SnPb3Ge2Si2 [#5] | LAK | average DOS within approximately ±0.4 eV of the Fermi level 0.112 states/eV per atom
A15 Nb3Pt [Pm-3n] | DFT-HSE06 | average DOS within approximately ±0.4 eV of the Fermi level 0.802 states/eV per atom
LaInGe2 [#164] | DFT-HSE06 | average DOS within approximately ±0.4 eV of the Fermi level 0.295 states/eV per atom | frequency of the highest optical mode at Γ in the computed cell 198.0 cm^-1
HfTi2C3 [#164] | AM05 | average DOS within approximately ±0.4 eV of the Fermi level 0.139 states/eV per atom
AlB2P3 [#156] | DFT-PBEsol | average DOS within approximately ±0.4 eV of the Fermi level 0.114 states/eV per atom
Pt3Au6ZnHg2 [Cmm2], -2% biaxial strain in the (100) plane | HSEsol | average DOS within approximately ±0.4 eV of the Fermi level 0.241 states/eV per atom | half-trace of the in-plane stress tensor (compression negative) -2.443 GPa
SrCu4Ag [#160] | DFT-PBEsol | average DOS within approximately ±0.4 eV of the Fermi level 0.416 states/eV per atom | Voigt–Reuss–Hill shear modulus 23.61 GPa | polycrystalline Young's modulus (Hill) 64.19 GPa | frequency of the highest optical mode at Γ in the computed cell 259.0 cm^-1 | polycrystalline Poisson's ratio ν (Hill average) 0.360 | longitudinal wave velocity of the polycrystalline aggregate 3.772 km s⁻¹
TaNb5S6 [#162], ε_biax = +3% in the (0001) plane | DFT-r2SCAN | average DOS within approximately ±0.4 eV of the Fermi level 0.617 states/eV per atom | half-trace of the in-plane stress tensor (compression negative) 8.082 GPa